First-principles data

- tetragonal strontium hafnate (space group I4/mcm, no. 140), Sc on the Sr site, sublattice concentration 1/6: WC net magnetic moment of the simulation cell (spin only) 0.939 Bohr magnetons, maximum local spin moment 0.733 Bohr magnetons
- Mo3CoNi2Si3 (molybdenum cobalt nickel silicide) (space group Imm2, no. 44), (010) surface plane, t_film = 6.1 Å: r²SCAN mean distance to the closest neighbouring atom 2.334 Å, distance between the top and bottom atomic planes of the slab 4.354 Å, shortest interatomic distance 2.260 Å
- HfTiNbN3 (hafnium titanium niobium nitride) (space group P3m1, no. 156), (11-20) surface plane, t_film = 7.7 Å: BLYP average DOS within approximately ±0.2 eV of the Fermi level 0.502 states/eV per atom
- intermetallic Nb6MoSn (space group Pm-3, no. 200): HSE12s average DOS within approximately ±0.4 eV of the Fermi level 0.579 states/eV per atom
- antiperovskite MgCo3C: rev-vdW-DF2 average DOS within approximately ±0.4 eV of the Fermi level 0.908 states/eV per atom, spin polarization near the Fermi level -26.23 %, maximum local spin moment 0.379 Bohr magnetons
- Cd4ZnSeTe4 (space group Cm, no. 8): TASK theoretical largest eigenvalue gap in the neighborhood of the Fermi level 1.713 eV, theoretical energy of the lowest unoccupied state relative to the highest occupied state 1.713 eV
- CaMgGe (calcium magnesium germanide) (space group Pnma, no. 62), (001) surface plane, t_film = 16.6 Å: r2SCAN+rVV10 surface energy per unit area 1.02 J/m2
- Ga5P2AsSb2 (space group C2, no. 5), Si on the P site (site 1 of 2), sublattice concentration 1/6: r²SCAN cell parameter a 5.742 Å, b-axis length 29.20 Å, unit-cell edge length c 4.076 Å, mean dopant-site bond length (CN = 4) 2.409 Å, relative change in mean atomic volume 0.395 %
- Tl2ZrF6 (space group P-3m1), (10-10) surface, 21.0 Å film: AM05 valence band maximum below the vacuum level 7.20 eV
- W3ReS7Se (space group P3m1, no. 156), F on the S site (site 7 of 7), sublattice concentration 1/21: r2SCAN+D3(BJ) substitution energy E_sub 0.06 eV
- 1T-NbTe2 (space group P-3m1), sheet, 2 layers: LDA cleaving energy 0.29 J/m2
- intermetallic YNiCuZn (space group R3m, no. 160): r²SCAN cell volume per atom 16.9 A^3/atom